DFT results

monoclinic LaHS2 (P2_1/m, No. 11)
functional: optB88-vdW
remark: doubtful
hole mass (harmonic mean over directions): 0.764 m_e

rhombohedral Li3VS3Se (R3m, No. 160)
functional: HSE
remark: doubtful
hole mass (harmonic mean over directions): 1.774 m_e

rhombohedral sodium hexachlorozirconate (R-3, No. 148), nanosheet, 1-layer
functional: MS-PBEl
remark: doubtful
hole mass (harmonic mean over directions): 6.738 m_e

monoclinic FrK2Ag2AuBi2 (C2/m, No. 12)
functional: r²SCAN
remark: doubtful
hole mass (harmonic mean over directions): 0.427 m_e

rhombohedral ZnS2C2O6F6 (R-3, No. 148)
functional: r²SCAN+D3(BJ)
hole mass (harmonic mean over directions): 2.578 m_e

orthorhombic ZrSnS4 (Pmn2_1, No. 31)
functional: r²SCAN+rVV10
hole mass (harmonic mean over directions): 0.723 m_e

trigonal Li6NCl3 (P-3m1, No. 164)
functional: r²SCAN
hole mass (harmonic mean over directions): 1.236 m_e

tetragonal ordered Na0.5Li0.5S (I-4m2, No. 119)
functional: r²SCAN
remark: doubtful
hole mass (harmonic mean over directions): 0.969 m_e

monoclinic ZnCdTaN3 (C2/m, No. 12)
functional: GGA-PBEsol
remark: doubtful
hole mass (harmonic mean over directions): 0.576 m_e

orthorhombic titanium orthosilicate (Pmmm, No. 47)
functional: LDA+U
hole mass (harmonic mean over directions): 1.795 m_e

K5Rb3Th2Se8 (P1)
functional: r²SCAN
remark: doubtful
hole mass (harmonic mean over directions): 1.525 m_e

orthorhombic K4Li2AlGaP4 (I222, No. 23)
functional: HSEsol
remark: doubtful
hole mass (harmonic mean over directions): 1.540 m_e

tetragonal Zr2Pd2AlSb (I-42d, No. 122)
functional: HSE
remark: doubtful
hole mass (harmonic mean over directions): 0.574 m_e

cubic Cs2KMoBr6 (Fm-3m, No. 225)
functional: optPBE-vdW
hole mass (harmonic mean over directions): 2.815 m_e
largest spin moment on one atom: 2.449 μB

HfSi6C7 (Imm2)
functional: GFN1-xTB (tight binding)
remark: doubtful
hole mass (harmonic mean over directions): 4.213 m_e

monoclinic Rb4Au2O (C2/m, No. 12)
functional: r²SCAN+D3(BJ)
remark: doubtful
hole mass (harmonic mean over directions): 6.659 m_e

orthorhombic B8P6SbAs (Amm2, No. 38)
functional: HLE16
hole mass (harmonic mean over directions): 0.294 m_e

MgMnF4 (C2/c)
functional: HISS
remark: doubtful
hole mass (harmonic mean over directions): 4.093 m_e

cubic ordered K0.25Li1.75O (P-43m, No. 215)
functional: GGA-PBEsol
hole mass (harmonic mean over directions): 3.138 m_e
highest zone-centre vibration of the computed cell: 614.5 cm⁻¹

NaPSe3 (P-1)
functional: r²SCAN-L
hole mass (harmonic mean over directions): 0.677 m_e

monoclinic Mg3ZnAg2F10 (Cm, No. 8)
functional: r²SCAN
remark: doubtful
hole mass (harmonic mean over directions): 4.172 m_e

orthorhombic CaAl2Se2Te2 (Cccm, No. 66)
functional: mBEEF
hole mass (harmonic mean over directions): 0.590 m_e

monoclinic Bi4SiGeO10 (Cm, No. 8)
functional: r²SCAN
hole mass (harmonic mean over directions): 1.427 m_e
median energy of the optical transitions: 7.413 eV
energy of mixing from Bi2SiO5 and Bi2GeO5 in the Cmc21 structure: 3.134 meV/atom

CsRhS2 (C2/m)
functional: GGA-PBEsol
remark: doubtful
hole mass (harmonic mean over directions): 0.964 m_e

Ca4Cu3AgTe4F4 (I-42m)
functional: LAK
remark: doubtful
hole mass (harmonic mean over directions): 0.573 m_e

orthorhombic ZnCd2Te3 (Cmc2_1, No. 36)
functional: HSE
hole mass (harmonic mean over directions): 0.275 m_e

trigonal PoBiBr (P3m1, No. 156)
functional: rVV10
hole mass (harmonic mean over directions): 0.485 m_e
shear modulus (Hill average): 13.84 GPa
Young's modulus (Hill average): 35.71 GPa
elastic constant C11: 53.05 GPa
elastic constant C12: 16.91 GPa

monoclinic K2SrZn2S4 (C2/m, No. 12)
functional: GGA-PBEsol
hole mass (harmonic mean over directions): 0.868 m_e

monoclinic Ba4Ca2SnGeTe8 (C2/m, No. 12)
functional: HSE
remark: doubtful
hole mass (harmonic mean over directions): 0.857 m_e

YLuW2N6 (C2/c)
functional: r²SCAN
hole mass (harmonic mean over directions): 0.919 m_e
energy of mixing from YWN3 and LuWN3 in the C2/c structure: 11.16 meV/atom

monoclinic MgHgTeSe (Pm, No. 6)
functional: GGA-PBEsol
hole mass (harmonic mean over directions): 0.447 m_e
shear modulus (Hill average): 13.32 GPa
Young's modulus (Hill average): 36.21 GPa
highest zone-centre vibration of the computed cell: 271.4 cm⁻¹
energy of mixing from MgHgTe2 and MgHgSe2 in the Pmn21 structure: 12.88 meV/atom
Poisson's ratio (Hill average): 0.359

trigonal BaMg2PNO8 (P3, No. 143)
functional: vdW-DF3-opt2
remark: doubtful
hole mass (harmonic mean over directions): 2.958 m_e